First-principles data

low-density amorphous structure of InGaZnO4 at 4.75 grams per cubic centimetre, O atom (bonded to 2 In, 1 Ga and 1 Zn at 1.89 to 2.23 Å), defect-free, melt-quenched sample 8
functional: r2SCAN with semicore states
remark: such values missed their lab check; a learned potential made the glass
NQCC C_Q for ¹⁷O: -1.51 MHz